[DFT-PBEsol] PtGe₂ in No. 58, (010) surface, 6.2 Å film: specific surface energy = 1.23 J/m2
[PBE+D3(BJ)] TaMoS₂Se₂ in No. 187: length of lattice vector a = 3.289 Å, length of lattice vector c = 12.31 Å
[DFT-PBEsol] alpha-Mg: length of lattice vector a = 3.179 Å, length of lattice vector c = 5.135 Å, crystal density = 1.796 g/cm³, mean nearest-neighbour (NN) spacing = 3.156 Å, minimum nearest-neighbour distance = 3.156 Å; vs lab value: a = 3.209, c = 5.209 Å (hcp), density = 1.74 g/cm³ (HCP, 298 K)
[DFT-PBE] CsCl-type PdAl, (110) surface, 4.4 Å film: specific surface energy = 1.21 J/m2
[PET-OMat-S (machine-learned potential)] FeNiB in No. 69: formation enthalpy = -0.26 eV/atom
[DFT-PBE] TiSnSe₄ in No. 74, (110) surface, 7.8 Å film (remark: doubtful: it includes the strain energy of another functional's geometry): specific surface energy = 0.19 J/m2
[PBEsol0] CsRbIn₂Br₃F₃ in No. 160 (remark: doubtful: it includes the strain energy of another functional's geometry): mixing energy relative to Cs₂In₂Br₃F₃ and Rb₂In₂Br₃F₃ in the R3m structure = 3.649 meV atom⁻¹
[DFT-PBEsol] Sc₂ZrAs₂S₂ in No. 47, N incorporated on the S sublattice (next to 2 Sc and 2 Zr), 1 in 8: length of lattice vector a = 5.130 Å, lattice parameter b = 5.266 Å, length of lattice vector c = 5.327 Å, average distance from the dopant site to its 4 nearest neighbors = 2.424 Å, relative change in volume per atom = -0.340 %
[DFT-PBE] wurtzite BeO in No. 186, neutral Be vacancy, under +2.4% of biaxial strain in the (0001) plane, 36-atom cell, Be-rich: energy of formation = 8.32 eV
[rev-vdW-DF2] InCrO₂Cl₂ in No. 25, vanadium incorporated on the Cr sublattice, 1 in 4: substitution energy E_sub = -0.77 eV
[DFT-PBEsol] SnGeSiN4 in Cc: CBM effective mass = 0.22 m0
[DFT-r2SCAN] SnSeTe in No. 156, (112̄0) surface, 10.3 Å film: calculated E_g = 0.00 eV
[DFT-PBE] GaB5Sb2As4 in Cm: CBM effective mass = 0.39 m0
[DFT-PBE] CaC2-type LaC₂, (110) surface, 11.2 Å film: D(E) averaged from about 0.2 eV below to about 0.2 eV above E_F = 0.368 states/eV per atom
[MACE-MPA-0 (machine-learned potential)] NbWMo in Fmm2, (010) surface, 11.3 Å film: specific surface energy = 2.81 J/m2
[DFT-r2SCAN] Pd₄SiGe₃ in No. 6: calculated E_g = 0.00 eV
[HSE03] zinc-blende InSb in No. 216, (110) surface, 18.8 Å film: ionization energy = 4.77 eV; vs lab value: ionisation energy = 4.84 eV (single crystal, (110) face, 1x1 surface)
[DFT-PBE] TaIrSi₂ in No. 31: cell volume per atom = 14.5 Å^3/atom
[DFT-PBE] L12 Ni3Fe in Pm-3m, neutral Ni vacancy, 32-atom cell: D(E) averaged from about 0.4 eV below to about 0.4 eV above E_F = 0.878 states/eV per atom, spin polarization near the Fermi level = -57.45 %, total spin magnetic moment of the cell = 38.1 Bohr magnetons, largest single-site spin moment (m_max) = 2.951 Bohr magnetons
[r2SCAN+D4] In2Ga2AlP5 in Cm, (010) surface, 4.0 Å film (remark: doubtful: it includes the strain energy of another functional's geometry): specific surface energy = 0.76 J/m2
[DFT-r2SCAN] delta′-NbN in P63/mmc, (10-10) surface, 5.1 Å film: workfunction = 3.62 eV; vs lab value: NbN (phase not stated): work function = 3.92 eV
[PET-MAD-S 1.6 (machine-learned potential)] GeSi₅ in No. 156, neutral Si vacancy (site 4 of 5), 24-atom cell, Ge-rich: energy of formation = 3.87 eV
[SevenNet-0 (machine-learned potential)] CdNiTiTe₄ in No. 160, two-dimensional crystal, 1 layer (remark: doubtful: it includes the strain energy of another functional's geometry): formation enthalpy = -0.36 eV/atom
[DFT (LDA)] 1T-TiSe₂, two-dimensional crystal, 4 layers: workfunction = 5.63 eV